Calculated properties

[ωB97M-V/SMD//B3LYP-D4 with 12 explicit outer waters] half-cell reaction [WO2Cl(OH)2(H2O)]⁻(aq) + H⁺(aq) + e⁻ ⇌ [WOCl(OH)3(H2O)]⁻(aq) (remark: the method's mean absolute error on like measurements is 0.19 V): standard reduction potential vs SHE = -0.33 V